First-principles data

AlBN2 (Amm2) / rev-vdW-DF2 / calculated E_gap: 2.51 eV
GaAlSb2 (P3m1) / DFT (r2SCAN) / calculated E_gap: 0.51 eV
TaP (P-6m2), on the lattice of MoP / DFT (PBEsol) / DOS within ~0.2 eV of EF: 0.151 states/eV per atom / average band velocity magnitude at EF: 4.742 10⁵ m/s
palmierite-type Nb2Ba3O8 (R-3m, rhombohedral), ε_[1-100] = +3%, uniaxial / DFT (r2SCAN) / E(ε) − E(0): 2.954 meV/atom / uniaxial stress (+ tensile, − compressive): 1.975 GPa